We ran r2SCAN on Sr3Mg4Si4 (Immm) and found that its interband ε2 (3 eV) is 22 and its interband ε2 (5 eV) is 4.9.

When Rb2Au2Pb (C2/c) is calculated with r2SCAN, the interband ε2 (3 eV) is 5.9 and the interband ε2 (5 eV) is 3.9.

We ran r2SCAN on Zr2CoRu (Fm-3m) and found that its interband ε2 (3 eV) is 20 and its interband ε2 (5 eV) is 13.

When Cu4MnCl6F (F-43m) is calculated with r2SCAN+U, the interband ε2 (3 eV) is 0.50 and the interband ε2 (5 eV) is 0.88.

We ran r2SCAN on Sc4Sb2AsSe (P2/m) and found that its interband ε2 (3 eV) is 12 and its interband ε2 (5 eV) is 7.9.

When Pd4Ag3Ga (I4/mmm) is calculated with r2SCAN, the interband ε2 (0.5 eV) is 80, the interband ε2 (0.75 eV) is 33, the interband ε2 (1 eV) is 25, the interband ε2 (1.25 eV) is 25, the interband ε2 (1.5 eV) is 22 and the interband ε2 (2 eV) is 16.

We ran r2SCAN+rVV10 on Pt2S3 (R-3m) and found that its interband ε2 (3 eV) is 14 and its interband ε2 (5 eV) is 4.7.

When TiPd6Au2 (C2/m) is calculated with r2SCAN, the interband ε2 (3 eV) is 15 and the interband ε2 (5 eV) is 4.9.

We ran r2SCAN on Ti8Ge2C3N3 (P-3m1) and found that its interband ε2 (3 eV) is 12 and its interband ε2 (5 eV) is 9.9.

When Zr4ReZn3 (P4/mmm) is calculated with r2SCAN, the interband ε2 (0.5 eV) is 44, the interband ε2 (0.75 eV) is 30, the interband ε2 (1 eV) is 29, the interband ε2 (1.25 eV) is 24, the interband ε2 (1.5 eV) is 20 and the interband ε2 (2 eV) is 23.

We ran r2SCAN on Ca3Zn2In3 (Cmcm) and found that its interband ε2 (0.5 eV) is 50, its interband ε2 (0.75 eV) is 31, its interband ε2 (1 eV) is 24, its interband ε2 (1.25 eV) is 27, its interband ε2 (1.5 eV) is 32 and its interband ε2 (2 eV) is 17.

We ran r2SCAN on NiIr3 (R-3m) and found that its interband ε2 (3 eV) is 18 and its interband ε2 (5 eV) is 6.8.

We ran r2SCAN on NbAs (P-6m2) and found that its interband ε2 (0.5 eV) is 18, its interband ε2 (0.75 eV) is 21, its interband ε2 (1 eV) is 21, its interband ε2 (1.25 eV) is 22, its interband ε2 (1.5 eV) is 28 and its interband ε2 (2 eV) is 23.

When Tb3Rh3Ga8 (Immm) is calculated with r2SCAN, the interband ε2 (3 eV) is 17 and the interband ε2 (5 eV) is 9.2.

We ran r2SCAN on Y2RhPt3In2 (P3m1) and found that its interband ε2 (3 eV) is 10 and its interband ε2 (5 eV) is 8.4.

We ran r2SCAN on YMg4Pd15 (P4/mmm) and found that its interband ε2 (3 eV) is 12 and its interband ε2 (5 eV) is 5.9.

When V4WMo5 (P4/mmm) is calculated with r2SCAN, the interband ε2 (3 eV) is 22 and the interband ε2 (5 eV) is 16.

When V2Co9Ni (P4/mmm) is calculated with r2SCAN, the interband ε2 (3 eV) is 26 and the interband ε2 (5 eV) is 5.2.

When MgNiGe3 (Cmmm) is calculated with r2SCAN, the interband ε2 (0.5 eV) is 48, the interband ε2 (0.75 eV) is 44, the interband ε2 (1 eV) is 30, the interband ε2 (1.25 eV) is 24, the interband ε2 (1.5 eV) is 23 and the interband ε2 (2 eV) is 21.

When CePd2Al2 (P4/nmm) is calculated with r2SCAN, the interband ε2 (3 eV) is 5.3 and the interband ε2 (5 eV) is 6.7.

When TaMo3 (Imma) is calculated with r2SCAN, the interband ε2 (0.5 eV) is 69, the interband ε2 (0.75 eV) is 51, the interband ε2 (1 eV) is 38, the interband ε2 (1.25 eV) is 39, the interband ε2 (1.5 eV) is 36 and the interband ε2 (2 eV) is 27.

When SrMgZn (P4/nmm) is calculated with r2SCAN, the interband ε2 (0.5 eV) is 44, the interband ε2 (0.75 eV) is 27, the interband ε2 (1 eV) is 20, the interband ε2 (1.25 eV) is 30, the interband ε2 (1.5 eV) is 19 and the interband ε2 (2 eV) is 9.1.

When TaCrIr2 (P4/mmm) is calculated with r2SCAN, the interband ε2 (0.5 eV) is 39, the interband ε2 (0.75 eV) is 37, the interband ε2 (1 eV) is 26, the interband ε2 (1.25 eV) is 24, the interband ε2 (1.5 eV) is 28 and the interband ε2 (2 eV) is 29.

When Ag6Au5 (C2/m) is calculated with r2SCAN, the interband ε2 (0.5 eV) is 88, the interband ε2 (0.75 eV) is 32, the interband ε2 (1 eV) is 15, the interband ε2 (1.25 eV) is 13, the interband ε2 (1.5 eV) is 11 and the interband ε2 (2 eV) is 5.1.

When CaPd8Ga4 (I4/mmm) is calculated with r2SCAN, the interband ε2 (3 eV) is 11 and the interband ε2 (5 eV) is 5.2.

When Fe2CoInN (P4/mmm) is calculated with r2SCAN, the interband ε2 (3 eV) is 14 and the interband ε2 (5 eV) is 10.

We ran r2SCAN on YZr2 (Cmcm) and found that its interband ε2 (0.5 eV) is 63, its interband ε2 (0.75 eV) is 53, its interband ε2 (1 eV) is 46, its interband ε2 (1.25 eV) is 33, its interband ε2 (1.5 eV) is 29 and its interband ε2 (2 eV) is 27.

We ran r2SCAN on Hf2AlBi3 (P-4m2) and found that its interband ε2 (0.5 eV) is 44, its interband ε2 (0.75 eV) is 25, its interband ε2 (1 eV) is 22, its interband ε2 (1.25 eV) is 17, its interband ε2 (1.5 eV) is 17 and its interband ε2 (2 eV) is 17.

When SrAgGa2 (Cmcm) is calculated with r2SCAN, the interband ε2 (0.5 eV) is 43, the interband ε2 (0.75 eV) is 43, the interband ε2 (1 eV) is 41, the interband ε2 (1.25 eV) is 29, the interband ε2 (1.5 eV) is 23 and the interband ε2 (2 eV) is 17.

When Ca2ScRh7As3 (I-4m2) is calculated with r2SCAN, the interband ε2 (0.5 eV) is 83, the interband ε2 (0.75 eV) is 50, the interband ε2 (1 eV) is 35, the interband ε2 (1.25 eV) is 31, the interband ε2 (1.5 eV) is 29 and the interband ε2 (2 eV) is 17.

When Ag3Au3Al2 (P-62m) is calculated with r2SCAN, the interband ε2 (3 eV) is 8.9 and the interband ε2 (5 eV) is 4.0.

When Y5PtTe4 (I4/mmm) is calculated with r2SCAN+rVV10, the interband ε2 (0.5 eV) is 48, the interband ε2 (0.75 eV) is 24, the interband ε2 (1 eV) is 14, the interband ε2 (1.25 eV) is 9.0, the interband ε2 (1.5 eV) is 6.3 and the interband ε2 (2 eV) is 3.7.